Sn₆SiGeO₁₆ (space group #71); rigid-ion Morse (force field); G_Hill: 125.3 GPa; Young's modulus E in the Hill approximation: 318.4 GPa; frequency of the highest optical mode at Γ in the computed cell: 899.5 cm-1; ΔH_mix relative to Sn₃GeO₈ (Cmmm) and Sn₃SiO₈ (Cmmm): 1.159 meV atom⁻¹
NbSi₅C₆ (space group #156), boron replacing carbon (site 4 of 6), 1 in 24; DFT-PBE; average DOS within approximately ±0.4 eV of the Fermi level: 0.224 states/eV per atom
Cd2P3I (space group C2/c), (001) surface, 14.7 Å film; PBE+D3(BJ); work function Φ: 4.91 eV
CrPI (space group #160); rev-vdW-DF2; lattice parameter along the a axis: 3.537 Å; c lattice constant: 18.52 Å; crystallographic density D_x: 5.212 g cm⁻³; mean nearest-neighbour distance: 2.500 Å; mean interlayer spacing ⟨d⟩: 6.172 Å
alpha-Sn(111) slab, 11.5 Å film, hydrogen-capped; DFT-PBE; surface energy γ relative to the bulk crystal and gas-phase H₂: 0.381 J/m^2
ordered Cd₀.₇₅Zn₀.₂₅Se (space group #8); rSCAN; calculated min. direct gap: 1.179 eV
WN (tungsten nitride) (space group #186), (10-10) facet, 5.0 Å film; MACE-MPA-0 (machine-learned potential); surface formation energy: 1.64 J/m^2
defect chalcopyrite CdAl2Se4 (space group I-4), Ag substituting for Cd, 1 in 5; DFT-r2SCAN; net μ_spin per cell: 0.960 Bohr magnetons; largest local spin magnetic moment μ_spin: 0.159 Bohr magnetons
MgPd₅P (magnesium palladium phosphide) (space group #123), neutral magnesium-on-phosphorus antisite defect, 28-atom cell; DFT-r2SCAN; average DOS within approximately ±0.4 eV of the Fermi level: 0.438 states/eV per atom
Co₂CdSi (cobalt cadmium silicide) (space group #123); SevenNet-0 (machine-learned potential); G_Hill: 56.90 GPa; Young's modulus E in the Hill approximation: 154.9 GPa; elastic constant C11: 312.6 GPa; elastic constant C12: 169.7 GPa; elastic constant C13: 123.8 GPa; elastic constant C33: 245.3 GPa
Bi₃Sb₃Se₄Te₅, 2D sheet; optB86b-vdW; calculated max. energy gap near E_F: 0.705 eV; calculated gap between the highest occupied and lowest unoccupied levels: 0.705 eV
YScIn₂N₄ (yttrium scandium indium nitride) (space group #25); DFT-PBE; effective mass of electrons: 0.23 m_0